Simulation summary

We ran rSCAN on spinel dicobalt silicate and found that its net spin moment is 0.9 Bohr magnetons per atom.
We ran r²SCAN on Cu2CdSnO4 in P-3m1 (at 16 GPa) and found that its net spin moment is 0.1 Bohr magnetons per atom.
When AlBiFe2O6 in R3 is calculated with revTPSS, the net spin moment is 0.0 Bohr magnetons per atom.
We ran r²SCAN+rVV10 on WVS2Se2 in P3m1 (at 1.5 GPa) and found that its net spin moment is 0.2 Bohr magnetons per atom.
We ran PBEsol on tetragonal SrCaV2O6 in P4/mmm (remark: doubtful) and found that its net spin moment is 0.1 Bohr magnetons per atom.
When trigonal manganese dichloride in P-3m1 is calculated with HSEsol (remark: not the ground state), the net spin moment is 1.7 Bohr magnetons per atom.
We ran PBE+D3 on tetragonal CuBeCl4 in P-4m2 (remark: doubtful: the run may have ended in a false, metastable or unconverged electronic or spin state) and found that its net spin moment is 0.0 Bohr magnetons per atom.
When monoclinic Ru3Ir2Co in C2/m ((100) biaxial strain, ε = +0.5%) is calculated with PBEsol (remark: doubtful), the net spin moment is 0.1 Bohr magnetons per atom.
When CeMgBiSb in P4/nmm is calculated with r²SCAN+rVV10, the net spin moment is 0.4 Bohr magnetons per atom.
When rhombohedral Bi2RuFeO6 in R3 (+3% (0001) biaxial strain, out-of-plane dimension fixed) is calculated with r²SCAN, the net spin moment is 0.5 Bohr magnetons per atom.
We ran rev-vdW-DF2 on L12 Ni3Fe ((001) biaxial strain, ε = +2%) and found that its net spin moment is 1.2 Bohr magnetons per atom. When unstrained Ni3Fe (Cu3Au type, Pm-3m) is measured, the saturation moment per atom is 1.2 μB (0 K, ordered state).
We ran PBE+U on orthorhombic EuSc2O4 in Pnma and found that its net spin moment is 1.0 Bohr magnetons per atom.